Compound & Method & Remark & Result \\
\hline
cubic ZnGa$_{2}$O$_{4}$ (100) grown on orthorhombic SrHfO$_{3}$ (010) & r2SCAN+rVV10 & - & interface separation energy 2.07 J/m2; d$_{min}$ (film–substrate) 1.90 Å; interface dipole potential 1.04 eV \\
trigonal Ti$_{2}$O (01$\bar{1}$1) grown on cubic CoSi$_{2}$ (110) & r2SCAN+rVV10 & - & interface separation energy 3.46 J/m2; d$_{min}$ (film–substrate) 2.34 Å; work function of Ti$_{2}$O minus that of CoSi$_{2}$ -1.43 eV \\
Fd-3m PrPt2(111) on P4/mmm TaRu(110), fit 2 & r2SCAN+rVV10 & - & interface separation energy 3.64 J/m2; d$_{min}$ (film–substrate) 2.56 Å; work function of PrPt$_{2}$ minus that of TaRu -0.695 eV \\
Pmc21 AlInN2(100) [wurtzite (11-20)] on P63mc GaN(11-20), fit 2 & r2SCAN+rVV10 & - & interface separation energy 4.75 J/m2; d$_{min}$ (film–substrate) 1.89 Å; interface dipole potential 0.128 eV \\
I-42m Cu2CdSnS4(103) on I-42d CuGaSe2(103) & r2SCAN+rVV10 & - & interface separation energy 1.36 J/m2; d$_{min}$ (film–substrate) 2.27 Å; interface dipole potential -0.559 eV \\
cubic Au (111) grown on monoclinic B$_{4}$C (010) & r2SCAN+rVV10 & this method failed a lab check: work of separation & interface separation energy 3.04 J/m2 \\
baddeleyite-type HfO$_{2}$ (111) with a Nb (110) overlayer & r2SCAN+rVV10 & this method failed a lab check: a work of adhesion's change between two substrates & work of interfacial separation per unit area 2.09 J/m2; work of adhesion (lesser of the work of separation and twice the metal surface energy) 2.09 J/m2; wetting angle 99.1 degrees \\
C2/c Ta2O5(100) on P42/mnm SnO2(101) & r2SCAN+rVV10 & - & interface separation energy 3.35 J/m2; d$_{min}$ (film–substrate) 2.07 Å; interface dipole potential 0.0919 eV \\